First-principles data

Calculations on Mn₂FeIrP₂ (Pmc2₁) with r²SCAN yield a resistivity × MFP, worst axis of 211 ×10⁻¹⁶ Ω m².
Calculations on Zr3Zn2 (P42/mnm) with r²SCAN yield a resistivity × MFP, worst axis of 28.0 ×10⁻¹⁶ Ω m² and a transport spin polarisation of -5 %.
With r²SCAN, we obtain for Y₂AlB₂ (Cmmm) a resistivity × MFP, worst axis of 26.8 ×10⁻¹⁶ Ω m².
With r²SCAN, we obtain for TiPdPtZn (I-4m2) a resistivity × MFP, worst axis of 87.6 ×10⁻¹⁶ Ω m².
Calculations on NaCd6F12 (R-3) with r²SCAN yield a resistivity × MFP, worst axis of 59.3 ×10⁻¹⁶ Ω m².
With r²SCAN, we obtain for Sr3In5 (Cmcm) a resistivity × MFP, worst axis of 80.1 ×10⁻¹⁶ Ω m².
Calculations on CuAg₆Au₅ (Immm) with r²SCAN yield a resistivity × MFP, worst axis of 10.8 ×10⁻¹⁶ Ω m².
Calculations on Mg₂MnPd₄Sb (R-3m) with r²SCAN yield a resistivity × MFP, worst axis of 34.8 ×10⁻¹⁶ Ω m².